DFT results

When the gas-phase reaction SiF2(CH3)2 → SiF2CH3 + CH3 is calculated with rev-vdW-DF2//PBE0-D3(BJ), the molar reaction enthalpy at 298 K is 387.1 kJ/mol.

We ran r2SCAN+rVV10 on a short-circuited capacitor of tetragonal P4mm BaTiO3(001) with Co-terminated CoAl(001) electrodes (16 cation planes thick, ending in TiO2 below and BaO above, CsCl-type CoAl strained to fit the film, abrupt single-domain model, polarized toward the top interface, at the interface that the polarization points away from) (remark: not checked against measurements) and found that its density of atomic contacts across the interface between film-side O and electrode-side Co is 12.7 per nm², its closest O(film)···Co(electrode) contact is 1.87 Å, its average contact length d_avg from oxygen in the film to cobalt in the electrode is 1.87 Å, its density of atomic contacts across the interface between film-side Ti and electrode-side Co is 25.4 per nm², its closest Ti(film)···Co(electrode) contact is 2.78 Å and its average contact length d_avg from titanium in the film to cobalt in the electrode is 2.78 Å.

We ran ωB97X-D3(BJ) on gaseous HfHCl2⁻ (singlet, anion of: dichlorohydridohafnium) and found that its mode 1 harmonic frequency (6 modes sorted low to high) is 44 cm-1, its mode 2 harmonic frequency (6 modes sorted low to high) is 173 cm-1, its mode 3 harmonic frequency (6 modes sorted low to high) is 194 cm-1, its mode 4 harmonic frequency (6 modes sorted low to high) is 309 cm-1, its mode 5 harmonic frequency (6 modes sorted low to high) is 320 cm-1 and its mode 6 harmonic frequency (6 modes sorted low to high) is 1027 cm-1.

We ran HSE06 ΔSCF on r2SCAN+rVV10 geometries on an N atom (bonded to 2 C and Si, and to Ti of the surface) of intact adsorbed SiMe3(NMe2) on TiO2(001) (anatase, hydroxylated, terminal OH at 4.7 nm⁻²) (adsorbate coverage of 0.78 per nm²) (remark: its lab check passed, but had no case like this; the real surface's full reconstruction is left out; at best metastable, as a reacted form is lower) and found that its N 1s core-electron binding energy (CEBE) from the adsorbate-free substrate's vacuum level on a scale anchored to one measured line is 404.22 eV.